First-principles data

Ba2BiTaO6 (C2/m, no. 12)
functional: TASK
optical absorption threshold at 10 per micron: 4.268 eV
optical reflectance for 589 nm light: 13.56 %
refractive index n (λ = 589 nm): 2.166
imaginary part of the refractive index at 589 nm: 0.000
refractive index n (λ = 193 nm): 2.636
imaginary part of the refractive index at 193 nm: 1.317

LaSnSbO6 (P-31m, no. 162)
functional: GGA-PBEsol
cell volume per atom: 14.4 A^3/atom

MgPtPd2 (P4/mmm, no. 123)
functional: PET-OMat-S (machine-learned potential)
elastic constant C44: 77.56 GPa
ν_VRH: 0.365
longitudinal sound speed in the polycrystalline material: 4.157 km s⁻¹
polycrystalline shear wave velocity: 1.915 km s⁻¹
ΘD (elastic): 257.2 K

ordered Zn0.8Hg0.2O (I4/m, no. 87)
functional: GGA-PBEsol
density of states within about 0.2 eV of the Fermi energy: 0.102 states/eV per atom